We ran r2SCAN on Zr3PdPt2Zn2In in Amm2 and found that its volume is 18.1 Å^3/atom. We ran r2SCAN+rVV10 on As2S3O12 in P21/c and found that its single-crystal elastic constant C46 is 2.4 GPa.